gaseous SnCl3(OPh), name: trichloro(phenoxo)tin / G0W0@ωB97X-D3(BJ)//ωB97X-D3(BJ) (remark: not checked against measurements) / binding energy of occupied level 2 counted down from the HOMO, degenerate levels counted once 9.5 eV / binding energy of occupied level 3 counted down from the HOMO, degenerate levels counted once 11.4 eV / binding energy of occupied level 4 counted down from the HOMO, degenerate levels counted once 12.3 eV / binding energy of occupied level 5 counted down from the HOMO, degenerate levels counted once 12.4 eV / binding energy of occupied level 6 counted down from the HOMO, degenerate levels counted once 12.6 eV / binding energy of occupied level 7 counted down from the HOMO, degenerate levels counted once 12.7 eV
gaseous GaMe3(OH2), name: aquatrimethylgallium / G0W0@ωB97X-D3(BJ)//ωB97X-D3(BJ) (remark: not checked against measurements) / binding energy of occupied level 2 counted down from the HOMO, degenerate levels counted once 12.4 eV / binding energy of occupied level 3 counted down from the HOMO, degenerate levels counted once 13.2 eV / binding energy of occupied level 4 counted down from the HOMO, degenerate levels counted once 13.6 eV / binding energy of occupied level 5 counted down from the HOMO, degenerate levels counted once 14.7 eV / binding energy of occupied level 6 counted down from the HOMO, degenerate levels counted once 16.4 eV / binding energy of occupied level 7 counted down from the HOMO, degenerate levels counted once 20.1 eV
gaseous ZnMe(NEtMe), name: (ethylmethylamido)(methyl)zinc / G0W0@ωB97X-D3(BJ)//ωB97X-D3(BJ) (remark: not checked against measurements) / binding energy of occupied level 2 counted down from the HOMO, degenerate levels counted once 10.2 eV / binding energy of occupied level 3 counted down from the HOMO, degenerate levels counted once 11.5 eV / binding energy of occupied level 4 counted down from the HOMO, degenerate levels counted once 12.3 eV / binding energy of occupied level 5 counted down from the HOMO, degenerate levels counted once 12.6 eV / binding energy of occupied level 6 counted down from the HOMO, degenerate levels counted once 13.3 eV / binding energy of occupied level 7 counted down from the HOMO, degenerate levels counted once 13.5 eV
gaseous AlH(OH2), name: aquahydridoaluminium / G0W0@ωB97X-D3(BJ)//ωB97X-D3(BJ) (remark: not checked against measurements; a structure keeps a stray imaginary mode) / binding energy of occupied level 2 counted down from the HOMO, degenerate levels counted once 11.5 eV / binding energy of occupied level 3 counted down from the HOMO, degenerate levels counted once 14.5 eV / binding energy of occupied level 4 counted down from the HOMO, degenerate levels counted once 17.5 eV / binding energy of occupied level 5 counted down from the HOMO, degenerate levels counted once 20.9 eV / binding energy of occupied level 6 counted down from the HOMO, degenerate levels counted once 34.2 eV
gaseous SnEtCl, name: chloro(ethyl)tin / G0W0@ωB97X-D3(BJ)//ωB97X-D3(BJ) (remark: not checked against measurements) / binding energy of occupied level 2 counted down from the HOMO, degenerate levels counted once 11.2 eV / binding energy of occupied level 3 counted down from the HOMO, degenerate levels counted once 11.4 eV / binding energy of occupied level 4 counted down from the HOMO, degenerate levels counted once 12.8 eV / binding energy of occupied level 5 counted down from the HOMO, degenerate levels counted once 13.1 eV / binding energy of occupied level 6 counted down from the HOMO, degenerate levels counted once 14.2 eV / binding energy of occupied level 7 counted down from the HOMO, degenerate levels counted once 15.4 eV
gaseous TeMe(CF3), name: methyl(trifluoromethyl)tellurium / G0W0@ωB97X-D3(BJ)//ωB97X-D3(BJ) (remark: not checked against measurements) / binding energy of occupied level 2 counted down from the HOMO, degenerate levels counted once 11.3 eV / binding energy of occupied level 3 counted down from the HOMO, degenerate levels counted once 12.2 eV / binding energy of occupied level 4 counted down from the HOMO, degenerate levels counted once 15.1 eV / binding energy of occupied level 5 counted down from the HOMO, degenerate levels counted once 15.2 eV / binding energy of occupied level 6 counted down from the HOMO, degenerate levels counted once 15.7 eV / binding energy of occupied level 7 counted down from the HOMO, degenerate levels counted once 16.8 eV
gaseous AlH2(OSiMe3), name: dihydrido(trimethylsiloxo)aluminium / G0W0@ωB97X-D3(BJ)//ωB97X-D3(BJ) (remark: not checked against measurements) / binding energy of occupied level 2 counted down from the HOMO, degenerate levels counted once 11.3 eV / binding energy of occupied level 3 counted down from the HOMO, degenerate levels counted once 12.6 eV / binding energy of occupied level 4 counted down from the HOMO, degenerate levels counted once 12.7 eV / binding energy of occupied level 5 counted down from the HOMO, degenerate levels counted once 12.9 eV / binding energy of occupied level 6 counted down from the HOMO, degenerate levels counted once 13.6 eV / binding energy of occupied level 7 counted down from the HOMO, degenerate levels counted once 13.9 eV